r²SCAN gives the orthorhombic NiVB (010) surface [Cmcm] (spin polarization neglected) a surface energy of 3.08 J/m2.

r²SCAN predicts that the (111) surface of orthorhombic MnP [Pnma] has a surface energy of 1.51 J/m2.

r²SCAN+rVV10 gives the monoclinic BAsSe3 (100) surface [P21/c] a surface energy of 0.11 J/m2.

r²SCAN gives a (101)-oriented surface of tulameenite (CuPt2Fe) a surface energy of 2.15 J/m2.

r²SCAN predicts that the rhombohedral Re5W3Zr4 (10-14) surface [R-3m] has a surface energy of 3.13 J/m2.

r²SCAN+rVV10 predicts that the cubic Ga2IrNi (111) surface [Fm-3m] (spin polarization neglected) has a surface energy of 1.33 J/m2.

r²SCAN+rVV10 predicts that the tetragonal W4BaN5 (110) surface [P4/mmm] has a surface energy of 1.64 J/m2.

r²SCAN gives the (1-11) surface of Na8GaAl4HSi6BO26F [P1] (remark: may be polar) a surface energy of 1.21 J/m2.

r²SCAN predicts that the tetragonal TlLiSe2 (001) surface [I-42d] has a surface energy of 0.37 J/m2.

r²SCAN+rVV10 gives the monoclinic In3AsTe3 (10-1) surface [Cm] (remark: perhaps lowered by a distortion) a surface energy of 0.51 J/m2.

r²SCAN+rVV10 gives the tetragonal CaSiAs2 (110) surface [I-42d] a surface energy of 0.74 J/m2.

r²SCAN gives the (112) surface of MnFeSi [Pnma] a surface energy of 1.95 J/m2.

r²SCAN gives the orthorhombic PtZrGe (100) surface [Pnma] a surface energy of 2.13 J/m2.

r²SCAN predicts that the monoclinic Al2GeO5 (11-2) surface [C2/c] has a surface energy of 1.58 J/m2.

r²SCAN gives the orthorhombic TaGd3O4N2 (221) surface [Cmc21] a surface energy of 1.21 J/m2.

r²SCAN+rVV10 gives the (001) surface of Ga3Te2S [C2/m] a surface energy of 0.12 J/m2.

r²SCAN gives the (012) surface of GdCd5AlSn5Sb3As9 [P1] (remark: may be polar) a surface energy of 0.57 J/m2.

r²SCAN+rVV10 gives the (010) surface of Ba2PdH4 [Pnma] a surface energy of 0.62 J/m2.

r²SCAN gives the hexagonal Co16Ta3 (10-10) surface [P63/m] a surface energy of 2.45 J/m2.

r²SCAN predicts that the orthorhombic Ac3CBi (103) surface [Pnma] has a surface energy of 0.61 J/m2.

r²SCAN+rVV10 predicts that the triclinic GdPb11SbTe17 (12-3) surface [P1] (remark: perhaps lowered by a distortion) has a surface energy of 0.41 J/m2.

r²SCAN predicts that the cubic GaFeRh2 (110) surface [Fm-3m] has a surface energy of 1.86 J/m2.

r²SCAN+rVV10 predicts that the (130) surface of K2PbSnBr2Cl4 [P21/c] (remark: perhaps lowered by a distortion) has a surface energy of 0.27 J/m2.

r²SCAN+rVV10 predicts that the hexagonal Zr4CsN5 (0001) surface [P63/mmc] has a surface energy of 0.26 J/m2.

r²SCAN predicts that the tetragonal Nb3ZrSiS4 (110) surface [I4/mcm] has a surface energy of 0.00 J/m2.

r²SCAN predicts that the orthorhombic CoTaSi (112) surface [Pnma] (spin polarization neglected) has a surface energy of 2.77 J/m2.

r²SCAN predicts that a (110)-oriented surface of cubic Ba2CaWO6 (barium calcium tungsten oxide) [Fm-3m] has a surface energy of 1.07 J/m2.

r²SCAN predicts that the tetragonal TiHf3Si4O16 (100) surface [P-4m2] has a surface energy of 1.07 J/m2.

r²SCAN+rVV10 predicts that the tetragonal ordered In0.25Al0.75Sb (103) surface [I-42m] has a surface energy of 0.85 J/m2.

r²SCAN predicts that the rhombohedral Ti8Si3N10 (0001) surface [R3m] has a surface energy of 0.04 J/m2.

PBEsol gives the rhombohedral Al23LuB48 (0001) surface [R-3m] a surface energy of 1.56 J/m2.

r²SCAN gives the (010) surface of Pb8Ti15TcO39N [Cm] (remark: perhaps lowered by a distortion) a surface energy of 1.23 J/m2.